Calculated properties

Compound	Symmetry	System	Method	Remark	Result
C15 Pt₂Ce	-	-	r²SCAN	doubtful: the cells may be in different spin or electronic states, so their differences needn't come from the stated change	largest local magnetic moment (spin contribution) 0.760 μ_B
ordered InP₀.₇₅As₀.₂₅	Pmm2, No. 25	-	evGW0@r2SCAN	-	calculated largest spacing between adjacent energy levels near the Fermi level 0.841 eV; calculated E_gap (HOMO-LUMO) 0.841 eV
L12 Ni₃Ge	-	As(Ge), 25% As	GGA-PBEsol	doubtful: the average over energy may be far from the value at the Fermi level itself, and can even change the other way	DOS within ~0.4 eV of EF 0.615 states/eV per atom
MoHfGe	Pnma, No. 62	-	GGA-PBEsol	-	volume 16.7 Å³ per atom